tetragonal In4 N1 P2 Sb1 [P-4m2, tetragonal] | HSE03 | D(E) averaged from about 0.2 eV below to about 0.2 eV above EF 0.084 states/eV per atom | arithmetic mean of the Voigt and Reuss shear moduli 31.64 GPa | Hill-averaged Young's modulus 82.55 GPa | elastic stiffness constant C11 123.7 GPa | elastic stiffness constant C12 38.77 GPa | elastic stiffness constant C13 55.49 GPa
monoclinic ordered Si0.5Ge0.125Sn0.375 [P2, monoclinic] | r²SCAN | D(E) averaged from about 0.2 eV below to about 0.2 eV above EF 0.015 states/eV per atom